Computed values

transition-state theory on optB88-vdW//r2SCAN+rVV10 gives the reaction [C2H3O2]* + HfCp2Cl2 → Cl* + [C2H3O2]Hf(C5H5)2Cl* (HfCp2Cl2 = dichlorobis(cyclopentadienyl)hafnium) at a full inhibitor layer of acetic acid (bound by AcOH + OH* → C2H3O2* + H2O; 6.7 per nm²) on a-HfO₂ with an OH site density of 6.7 sites/nm² (supercell area 1.19 nm², p_gas = 10 Pa) (remark: not checked against measurements; a higher saddle may lie on the way; an unconfirmed saddle; in the adsorbed product the ligand only bridges to the surface; one patch of a glass that a learned potential made; with estimated vibrations) a log10 of the reverse rate constant in s⁻¹ at 250 °C of 11.1.
transition-state theory on optB88-vdW//r2SCAN+rVV10 predicts that the reaction [CH3O]* + Mo(NtBu)2(NMe2)2 → NMe2* + [CH3O]Mo(NtBu)2(NMe2) (Mo(NtBu)2(NMe2)2 = bis(tert-butylimido)bis(dimethylamido)molybdenum) at a full inhibitor layer of trimethoxy(propyl)silane (bound by Si(nPr)(OMe)3 → SiC5H13O2* + CH3O*; 1.7 per nm²), less one molecule per cell, on bare TiN(100) surface (supercell area 1.78 nm², p_gas = 10 Pa) (remark: not checked against measurements; from a constrained structure, not a true saddle; in the adsorbed product the ligand only bridges to the surface; the constraint may raise the top; the products lie above the transition state; with estimated vibrations) has a log10 of the reverse rate constant in s⁻¹ at 250 °C of 8.9.
transition-state theory on r2SCAN+rVV10 predicts that the reaction Mo(CO)6 → Mo(CO)5* + CO* at a full inhibitor layer of trimethoxy(propyl)silane (bound by Si(nPr)(OMe)3 → SiC5H13O2* + CH2O* + ½ H2; 2.0 per nm²), less one molecule per cell, on clean W(110) (supercell area 1.48 nm², p_gas = 10 Pa) (remark: not checked against measurements; from a constrained structure, not a true saddle; the reference layer relaxed to a lower form; with estimated vibrations) has a log10 of the reverse rate constant in s⁻¹ at 250 °C of 9.2 and a log10 of the reaction probability at 250 °C of 0.0.
transition-state theory on r2SCAN+rVV10 gives the reaction [C2H5O]* + MoCl5 → Cl* + [C2H5O]MoCl4 at a full inhibitor layer of ethanol (bound by EtOH + OH* → C2H5O* + H2O; 3.4 per nm²) on amorphous MoO3 with 4.1 OH per nm² (a model of molybdenum's native oxide) (1.46 nm² cell, gas at 10 Pa) (remark: not checked against measurements; from a constrained structure, not a true saddle; in the adsorbed product the ligand only bridges to the surface; one patch of a glass that a learned potential made; the products lie above the transition state; with estimated vibrations) a log10 of the reverse rate constant in s⁻¹ at 400 °C of 11.3.
transition-state theory on r2SCAN+rVV10 gives the reaction N-H* + AlCl3 → N-AlCl2* + HCl on a-Si₃N₄ with an areal density of 4.3 per nm² for NH₂ and 4.3 per nm² for NH (supercell area 1.16 nm², p_gas = 10 Pa) (remark: this method missed its lab check on sticking probabilities; its edge-sharing tetrahedra may be unusually reactive; one patch of a glass that a learned potential made; the adsorbed by-product has given its proton to another atom; the slab has a lower form) a log10 of the reverse rate constant in s⁻¹ at 250 °C of 8.6.
transition-state theory on r2SCAN+rVV10 gives the reaction O-H* + GaMe3 → O-GaMe2* + CH4 (GaMe3 = trimethylgallium) on a-Al₂O₃ with an OH site density of 7.2 sites/nm² (supercell area 1.11 nm², p_gas = 10 Pa) (remark: this method missed its lab check on sticking probabilities; one patch of a glass that a learned potential made; the slab has a lower form) a log10 of the reverse rate constant in s⁻¹ at 250 °C of -3.7 and a log10 of the reaction probability at 250 °C of 0.0.
transition-state theory on r2SCAN+rVV10 gives the reaction MoCl5 → MoCl5* (between the inhibitors) at a full inhibitor layer of butanal (bound by butanal → C4H7O* + ½ H2; 5.9 per nm²) on clean Mo(110) (supercell area 1.54 nm², p_gas = 10 Pa) (remark: not checked against measurements; each molecule is taken to wait as the bound ion; from a constrained structure, not a true saddle; the inhibitors move aside, over an unknown barrier; the top may be a constrained point on the way into the layer; with estimated vibrations) a log10 of the reverse rate constant in s⁻¹ at 400 °C of 1.2.
transition-state theory on optB88-vdW//r2SCAN+rVV10 predicts that the reaction Hf(NMe2)4 → C8H23HfN4* + H* (by C-H scission; Hf(NMe2)4 = tetrakis(dimethylamido)hafnium) at a full inhibitor layer of aniline (bound by aniline → C6H6N* + ½ H2; 4.3 per nm²), less one molecule per cell, on bare NiAl(110) (0.92 nm² cell, gas at 10 Pa) (remark: not checked against measurements; a product has no bond to the surface, and might desorb; with estimated vibrations) has a log10 of the reverse rate constant in s⁻¹ at 250 °C of 6.3.
transition-state theory on r2SCAN+rVV10 predicts that the reaction Ru(chd)(CO)3 → Ru(chd)(CO)2* + CO* (Ru(chd)(CO)3 = tricarbonyl(1,3-cyclohexadiene)ruthenium) at a full inhibitor layer of trimethoxy(propyl)silane (bound by Si(nPr)(OMe)3 → SiC6H15O3* + ½ H2; 1.9 per nm²), less one molecule per cell, on clean Ru(0001) (supercell area 1.57 nm², p_gas = 10 Pa) (remark: not checked against measurements; an unconfirmed saddle; with estimated vibrations) has a log10 of the reverse rate constant in s⁻¹ at 250 °C of 8.5 and a log10 of the reaction probability at 250 °C of 0.0.
transition-state theory on r2SCAN+rVV10 gives the reaction [C4H9S]* + Hf(MeCp)2Me(OMe) → Me* + [C4H9S]Hf(MeCp)2(OMe)* (Hf(MeCp)2Me(OMe) = methoxo(methyl)bis(methylcyclopentadienyl)hafnium) at a full inhibitor layer of butanethiol (bound by BuSH → C4H9S* + ½ H2; 6.1 per nm²) on clean Cu(111) (supercell area 1.48 nm², p_gas = 10 Pa) (remark: not checked against measurements; a higher saddle may lie on the way; a product has no bond to the surface, and might desorb; a surface atom is drawn up, over an unknown barrier; an inhibitor lifts off the surface, over an unknown barrier; from a constrained structure, not a true saddle; includes a rearrangement of the surface; the top may be a constrained point on the way into the layer; with estimated vibrations) a log10 of the reverse rate constant in s⁻¹ at 250 °C of 5.8.
transition-state theory on ωB97M-V//r2SCAN+rVV10 gives the reaction O-H* + Hf(NMe2)4 → O-Hf(NMe2)3* + HNMe2 (with further changes of bonds; Hf(NMe2)4 = tetrakis(dimethylamido)hafnium) on a-Si₂N₂O with NH₂, OH and NH surface densities of 1.7, 3.4 and 3.4 nm⁻² (supercell area 1.18 nm², p_gas = 10 Pa) (remark: r2SCAN+rVV10 missed its lab check on sticking probabilities; its edge-sharing tetrahedra may be unusually reactive; one patch of a glass that a learned potential made; other bonds change too; the slab has a lower form; with estimated vibrations) a log10 of the reverse rate constant in s⁻¹ at 250 °C of 4.9.
transition-state theory on rev-vdW-DF2//r2SCAN+rVV10 gives the reaction Ru(EtCp)2 → C14H17Ru* + H* (by C-H scission; Ru(EtCp)2 = bis(ethylcyclopentadienyl)ruthenium) on bare WC(0001), ending in W (supercell area 0.88 nm², p_gas = 10 Pa) (remark: this method missed its lab check on sticking probabilities; crowded by its periodic images) a log10 of the reverse rate constant in s⁻¹ at 250 °C of 4.2 and a log10 of the reaction probability at 250 °C of 0.0.